Simulation summary

Co at the coherent twin boundary of a Σ3 (111)[1-10] symmetric tilt bicrystal of fcc Ir, substituting for Ir, 3.12 solute atoms per nm²; r2SCAN; minimum Co-Ir distance: 2.69 Å; cobalt solute charge by Bader partitioning: 0.59 e; GB expansion along the plane normal, referenced to the clean GB: -0.05 Å; magnetic moment of the Co impurity: 2.03 μ_B